## a-SiO2 (4.1 OH/nm²), reaction [C4H9O3P]H* + Hf(MeCp)2Me(OMe) → [C4H9O3P]Hf(MeCp)2(OMe)* + CH4 (Hf(MeCp)2Me(OMe) = methoxo(methyl)bis(methylcyclopentadienyl)hafnium) at a full inhibitor layer of butylphosphonic acid (bound by BuPO3H2 + OH* → PC4H10O3* + H2O; 3.4 per nm²), 1.45 nm² periodic slab, gas held at 10 Pa
transition-state theory on ωB97M-V//r²SCAN+rVV10 results
remark: not checked against measurements; a spectator ligand has slipped on or left its metal; one patch of a glass that a learned potential made; the separated products may be too high; the slab has a lower form; with estimated vibrations
log10 of the first-order rate constant for desorption of the gaseous product in s⁻¹ at 250 °C: 5.6